Simulation summary

Within r2SCAN meta-GGA, MgSc2Ag [Fm-3m] is found to have an E_form of -0.13 eV/atom.

IrMgTlZr [F-43m, No. 216] was studied in GGA-PBEsol, where its E_form equals -0.29 eV/atom.

Within GGA-PBEsol, ILiMn2O6 [R3, No. 146] is found to have an E_form of -1.29 eV/atom.

Hg3Se2Te [Pmm2, No. 25] was studied in r2SCAN meta-GGA, where its E_form equals -0.23 eV/atom.

Eu2Pd3 [Immm, No. 71] was studied in MACE-MPA-0 (machine-learned potential), where its E_form equals -0.69 eV/atom.

SbSnZn4 [P4/mmm, No. 123] was studied in DFT-LDA, where its E_form equals 0.15 eV/atom.

FeW3 [Fm-3m, No. 225] was studied in revTPSS (remark: not the ground state), where its E_form equals 0.17 eV/atom.

Within HSE06+D3(BJ), AgC2F6O6S2 [P-1, No. 2] is found to have an E_form of -1.30 eV/atom.